1. beta-Ga₂O₃, point defect Cr_{Ga}, charge 0, spin 3/2, on the Ga site with 6 O at a mean 2.00 Å, about Cs symmetry, nucleus: Ga with 4 O at 1.83 to 1.87 Å, 3.34 Å from the atom with the most spin, mean of 2 alike: r²SCAN on HSE06 geometries ⁶⁹Ga quadrupole coupling constant 15.1 MHz, spin-up minus spin-down electron count in the atom's Voronoi cell 0.003 electrons
2. wurtzite GaN (P6₃mc, #186), point defect Ga_{N}, charge +2, spin 1, about C3v symmetry, nucleus: Ga with 4 Ga at 2.37 to 2.59 Å, part of the defect and with the most spin: PBEsol on HSE06 geometries ⁶⁹Ga quadrupole coupling constant 90.6 MHz, spin-up minus spin-down electron count in the atom's Voronoi cell 0.685 electrons